We ran r2SCAN on a neutral Sc-on-Y antisite (site 3 of 3) in AlScY6N8 (R-3m, #166) (48 atoms per supercell) and found that its mean radial shift ⟨Δr⟩ of the defect's first neighbours (negative if inward) is -0.111 Å and its maximum host-atom displacement is 0.214 Å. When Al4BaSe7 (Pc, #7) is calculated with HSE06, the calculated max. energy gap near EF is 3.515 eV and the calculated ε(lowest unoccupied) − ε(highest occupied) is 3.515 eV. We ran r2SCAN on a neutral Pd vacancy in PdSr3Ba (Pm-3m, #221) (relative to the pure elements, supercell of 35 atoms) and found that its formation energy E_f is 1.2 eV. When MgVO3 (Cmcm) is calculated with AM05, the largest on-site spin moment is 0.984 Bohr magnetons. When Al substituting for Pt in VPt3 (Pm-3m) (1 in 24) is calculated with r2SCAN, the substitutional energy is -1.3 eV. When a neutral In vacancy in InFe2Hf3 (P4/mmm, #123) (relative to the pure elements, supercell of 24 atoms) is calculated with PBEsol, the formation energy E_f is 2.5 eV. When CoFe2Ge (F-43m, #216) is calculated with MACE-MPA-0 (machine-learned potential), the volume per atom is 12 Å^3/atom. We ran r2SCAN on the (010) facet of GaIn4As4Sb (Imm2, #44) (8.6-Å-thick slab) and found that its IP is 4.8 eV. We ran r2SCAN on the (11-20) facet of HgCd3S2Se2 (R3m, #160) (6.3-Å-thick slab) and found that its electron affinity is 4.2 eV. When the (11-20) surface of TiAuAl (P-6m2) (4.3 Å film) is calculated with r2SCAN (remark: doubtful), the density of states within about 0.2 eV of the Fermi energy is 1.233 states/eV per atom. We ran PBEsol on Ba4SSe3 (R-3m) and found that its elastic stiffness constant C13 is 31.00 GPa, its elastic stiffness constant C33 is 63.04 GPa, its elastic stiffness constant C44 is 32.43 GPa, its ν (Hill average) is 0.263, its longitudinal sound velocity vl (polycrystalline) is 3.837 km/s and its vt (polycrystal) is 2.176 km/s. When the (100) facet of CaHOF (Pmn21, #31) (7.0-Å-thick slab) is calculated with r2SCAN+rVV10, the IP is 6.3 eV. When the (110) surface of Sc2RuCo (P4/mmm) (4.4 Å film) is calculated with PBEsol, the magnetic moment per atom is 0.2 μB/atom. When the (11-20) facet of SrLi2Na2P2 (R-3m, #166) (11.1-Å-thick slab) is calculated with rev-vdW-DF2 (remark: doubtful: it includes the strain energy of another functional's geometry), the surface energy σ is 0.8 J/m². We ran r2SCAN on a (010) film of MgCdZn3Te5 (about 9 Å thick (on the ordered crystal's own axes)) and found that its electron affinity is 3.2 eV. We ran PBEsol on Gd substituting for V in tetragonal LaVO4 (I41/amd) (1 in 6) and found that its total magnetic moment per cell is 5 Bohr magnetons and its largest on-site spin moment is 6.368 Bohr magnetons. We ran PBEsol on TiKPSe5 (C2/m, #12) and found that its volume per atom is 27 Å^3/atom. We ran LDA on a neutral P vacancy (site 2 of 4) in CoMnP6 (C2/m, #12) (relative to the pure elements, supercell of 32 atoms) (remark: doubtful: it includes the strain energy of another functional's geometry) and found that its formation energy E_f is 3.2 eV. We ran GFN1-xTB (tight binding) on Ge3Si3C8 (R3m) and found that its elastic stiffness constant C33 is 446.5 GPa, its elastic stiffness constant C44 is 112.5 GPa, its ν (Hill average) is 0.288 and its Vickers hardness HV from an empirical formula is 15.84 GPa. When the (100) surface of SrRhZn (P4/nmm) (11.2 Å film) is calculated with PET-OMAD-S (machine-learned potential), the surface energy σ is 0.9 J/m². We ran HSE06 on the (110) surface of tetragonal CeC2 (I4/mmm) (7.9 Å film) (remark: doubtful: it includes the strain energy of another functional's geometry) and found that its surface energy σ is 0.8 J/m². We ran PBEsol on Al substituting for Pt in PtMn (P4/mmm) (1 in 16) and found that its total magnetic moment per cell is 0.000 Bohr magnetons. We ran rVV10 on neutral H at an interstitial site in SnGeO2 (P4/nmm, #129) (relative to the pure elements, supercell of 32 atoms) (remark: doubtful) and found that its formation energy E_f is 1.3 eV. When a (311)-cut slab of Al3Yb (roughly 8 Å in thickness, outermost Al sites occupied by In) is calculated with MS-PBEl, the work function is 3.5 eV.